First-principles data

compound	space group	case	functional	result	observed
cubic VCa6O8	#225	bands: r2scan, kelvin: 600	r2SCAN+DMFT on the frontier bands at 600 K, paramagnetic	computed electronic gap of the paramagnetic phase from dynamical mean-field theory applied to the frontier bands 3.2 eV; long-lived local moment along one axis from paramagnetic DMFT on the frontier bands 1 Bohr magnetons	-
monoclinic AlCaSiN3	#9	-	r²SCAN	bulk modulus 182 GPa	-
rock salt BaO	-	(100) facet	r2SCAN+rVV10	surface formation energy 0.53 J/m^2	-
Ca3LaCr2Ti2O12	P1	-	HSE	computed energy gap 1.91 eV	-
orthorhombic AlRhLa	#62	-	PBEsol+DMFT at 600 K with a fixed double counting	magnetic-ion share of the DMFT DOS at the gap edge where that share is smaller (0 if gapless or if a wide band sets the gap) 0.00 %	-
cubic Al12Fe	#204	-	r²SCAN	ρ_calc 3.08 g/cm³; energy relative to the most stable decomposition products 24 meV per atom; crystal binding energy relative to isolated atoms 3.72 eV/atom; DOS(EF) 0.21 per eV per atom	-
rhombohedral Sb2Te3	#166	-	r2SCAN+rVV10, quasi-harmonic to first order	direction-averaged linear expansion coefficient αL(300 K) computed with the r2SCAN functional 15.1 10⁻⁶/K; r2SCAN average linear TEC in the range 300–1000 K 15.1 10⁻⁶/K; r2SCAN Grüneisen parameter γ at room temperature 1.03; constant-volume thermal pressure coefficient at room temperature from the r2SCAN functional 1.27 MPa/K	Grüneisen parameter 2.3 (270 K)
tetragonal In3AgSb2Te2	#115	-	derived from r2SCAN and from the RPA on the volume (on r2SCAN's orbitals)	relative shrinkage in the random-phase approximation (RPA) 2.5 %	-